Calculated properties

compound  space group  case  method  remark  result
chalcopyrite BeGeP$_2$  -  point defect B$_{\mathrm{Be}}$, 1 out of 8  revPBE  doubtful  net spin moment of the cell 0.369 μB; largest spin moment on one atom 0.027 μB
FeB  Pnma  (001) surface, 4.0 Å film  GGA-PBEsol  -  magnetic moment 0.99 μB/atom
bct Sn(1 0 1)  I4/mmm  11.0 Å thin film  PBE+SOC  doubtful  density of states within about 0.2 eV of the Fermi level 0.607 states/eV per atom
rutile WO2  P42/mnm  (001) surface, 5.4 Å film  GGA-PBE  -  mean distance to the nearest neighbour 1.917 Å; distance between the film's outermost nuclei 3.935 Å; shortest distance between two atoms 1.896 Å